We ran r2SCAN meta-GGA on ThMg2 (space group Fd-3m) and found that its dNN(Mg–Mg) is 3.03 Å and its shortest Th–Mg bond length is 3.55 Å. We ran r2SCAN meta-GGA on LaMnSbO (space group No. 129) and found that its hole effective mass in the ab plane is 0.37 m₀ and its hole effective mass along the c axis is 10 m₀. We ran r2SCAN meta-GGA on GdNi2As2 (space group No. 139) and found that its bulk resistivity times mean free path along the axis where the product is largest is 18.4 ×10⁻¹⁶ Ω m². We ran r2SCAN meta-GGA on Ca4NiPt (space group No. 15) and found that its Fermi-level density of states is 0.49 per eV per atom. We ran r2SCAN meta-GGA on SrAu5 (space group No. 191) and found that its modulus of rigidity is 25.6 GPa, its E is 71.0 GPa, its Poisson's ratio is 0.39, its ρ is 13.9 g/cm³, its bulk modulus of elasticity is 101 GPa and its universal anisotropy index A^U is 0.22. When La2CoSnO6 (space group No. 12) is calculated with r2SCAN+U, the average spin moment per Co atom including induced moments is 3 Bohr magnetons. We ran r2SCAN meta-GGA on NaPb2PuO6 (space group No. 146) and found that its shortest Pu–O bond length is 2.00 Å, its shortest Na–O bond length is 2.32 Å and its shortest Pb–O bond length is 2.52 Å. We ran r2SCAN+rVV10 shifted to the HSE06 gap on Li2SrPuBr8 (space group P-1) and found that its n(0) is 1.87, its ε_inf is 3.51, its refractive index n (λ = 589 nm) is 2.02, its Δn (long-wavelength limit) is 0.090, its 589 nm birefringence is 0.166 and its threshold energy for direct absorption of 1 per micrometer is 2.12 eV.